DFT results

r2SCAN predicts that Sr3Cu2Ge3 in Cmcm has a density of states within about 0.4 eV of the Fermi energy of 0.487 states/eV per atom. PBEsol gives a neutral carbon vacancy in MgCo6GaC2 in Fm-3m (40-atom host supercell) a density of states within about 0.4 eV of the Fermi energy of 0.970 states/eV per atom, a spin polarization near the Fermi level of -24.70 %, a total spin magnetic moment of the cell of 7.651 μB and a highest spin moment of any atom of 0.419 μB. PBEsol predicts that neutral silver on the palladium site in CaPd2Ag4 in I4/mmm (28-atom host supercell) has a density of states within about 0.4 eV of the Fermi energy of 0.328 states/eV per atom. AM05 predicts that Cu3Au-type PtCu3 (remark: doubtful: the average over energy may be far from the value at the Fermi level itself, and can even change the other way) has a density of states within about 0.4 eV of the Fermi energy of 0.488 states/eV per atom. LDA predicts that a neutral Al-on-Ta antisite in TaCu2Al in P4mm (32-atom cell) has a density of states within about 0.4 eV of the Fermi energy of 0.405 states/eV per atom. r2SCAN predicts that an indium-on-zinc substitution (6-fold site) in Nb6Zn7 in R-3m (substitution level 1/28) has a density of states within about 0.4 eV of the Fermi energy of 0.579 states/eV per atom. PBEsol gives a phosphorus-on-oxygen substitution in CaScAsO in Pmma (substitution level 1/8) a density of states within about 0.4 eV of the Fermi energy of 0.228 states/eV per atom. PBEsol predicts that Ca2Ir4ZnGa3 in P-4m2 has a density of states within about 0.4 eV of the Fermi energy of 0.409 states/eV per atom. r2SCAN+SOC predicts that Pd3Se2 in R32 has a density of states within about 0.4 eV of the Fermi energy of 0.373 states/eV per atom. HSE06+D3(BJ) predicts that Pt4S4Se3Te in Pm (remark: doubtful: it relaxed to a cell whose proportions differ from the given one's by over 8%) has a density of states within about 0.4 eV of the Fermi energy of 0.148 states/eV per atom. r2SCAN gives Sr2TiAlO6 in Fm-3m a density of states within about 0.4 eV of the Fermi energy of 0.461 states/eV per atom. PBEsol predicts that TiTaC2 in P4/mmm (remark: doubtful) has a density of states within about 0.4 eV of the Fermi energy of 0.265 states/eV per atom. HSE06 predicts that Zn substituting for Co in Ba2CoPtO6 in Fm-3m (1 in 4) (remark: not the ground state) has a density of states within about 0.4 eV of the Fermi energy of 0.156 states/eV per atom, a spin polarization near the Fermi level of -99.79 %, a total spin magnetic moment of the cell of 17 μB and a highest spin moment of any atom of 3.128 μB. vdW-DF2 predicts that RhPd2Cu9 in P4/mmm has a density of states within about 0.4 eV of the Fermi energy of 0.550 states/eV per atom. PBEsol gives HfTi3P5 in Cm a density of states within about 0.4 eV of the Fermi energy of 0.425 states/eV per atom and a mixing energy relative to Ti4P5 and Hf4P5 in the I4/m structure of 19.77 meV/atom. PBEsol gives LiLaGe2 in Pnma a density of states within about 0.4 eV of the Fermi energy of 0.291 states/eV per atom. HSE03 predicts that Cu substituting for Au (site 2 of 2) in Sr5Au2Ag in Fmmm (1 in 8) has a density of states within about 0.4 eV of the Fermi energy of 0.569 states/eV per atom. PBEsol predicts that a tantalum-on-zirconium substitution in ScZrAl in I4mm (substitution level 1/9) has a density of states within about 0.4 eV of the Fermi energy of 0.866 states/eV per atom. HSE06 predicts that Ga substituting for Zn in Zr3Pd3Zn2Al in Cm (1 in 12) has a density of states within about 0.4 eV of the Fermi energy of 0.498 states/eV per atom. optPBE-vdW gives LaAu3In4 in P4/mmm a density of states within about 0.4 eV of the Fermi energy of 0.451 states/eV per atom. LDA gives In4GaAlSb6 in Pmm2 (remark: doubtful) a density of states within about 0.4 eV of the Fermi energy of 0.467 states/eV per atom. r2SCAN+SOC gives a gold-on-palladium substitution (12-fold site) in SrPd3P in C2/m (substitution level 1/18) a density of states within about 0.4 eV of the Fermi energy of 0.389 states/eV per atom. PBEsol predicts that a palladium-on-platinum substitution (next to 3 Ni and 9 Pt) in Co3Pt3Ni in R3m (with 8.33% palladium) has a density of states within about 0.4 eV of the Fermi energy of 1.154 states/eV per atom, a spin polarization near the Fermi level of -55.44 %, a total spin magnetic moment of the cell of 27.32 μB and a highest spin moment of any atom of 1.942 μB. AM05 predicts that Mo3ScCo8 in C2 (far pair) has a density of states within about 0.4 eV of the Fermi energy of 1.262 states/eV per atom, a spin polarization near the Fermi level of -10.77 %, a total spin magnetic moment of the cell of 6.397 μB and a highest spin moment of any atom of 1.180 μB. r2SCAN+SOC gives Cr substituting for Ni in B2 NiAl in Pm-3m (25% Cr) (remark: doubtful: the average over energy may be far from the value at the Fermi level itself, and can even change the other way) a density of states within about 0.4 eV of the Fermi energy of 0.565 states/eV per atom. r2SCAN predicts that neutral sulfur on the ruthenium site in RuCu3S4 in I-42m (32-atom host supercell) has a density of states within about 0.4 eV of the Fermi energy of 0.445 states/eV per atom. r2SCAN predicts that a cadmium-on-gallium substitution in MnFeNiGa in F-43m (substitution level 1/8) has a density of states within about 0.4 eV of the Fermi energy of 0.673 states/eV per atom, a spin polarization near the Fermi level of -11.32 %, a total spin magnetic moment of the cell of 42.2 μB and a highest spin moment of any atom of 3.534 μB. r2SCAN predicts that AgCu2Al4 in R-3m has a density of states within about 0.4 eV of the Fermi energy of 0.271 states/eV per atom. HSE12s predicts that CaMg4Pd2 in P42/mnm has a density of states within about 0.4 eV of the Fermi energy of 0.364 states/eV per atom. PBEsol predicts that Y6ZnTe3S2 in C2/m has a density of states within about 0.4 eV of the Fermi energy of 0.453 states/eV per atom. r2SCAN+SOC gives N substituting for C (next to 3 Mo and 1 Ta) in TaMoSiC3 in P3m1 (1 in 12) (remark: doubtful: the average over energy may be far from the value at the Fermi level itself, and can even change the other way) a density of states within about 0.4 eV of the Fermi energy of 0.395 states/eV per atom. LDA predicts that In4Al4S7I in P1 (middle pair) has a density of states within about 0.4 eV of the Fermi energy of 0.086 states/eV per atom.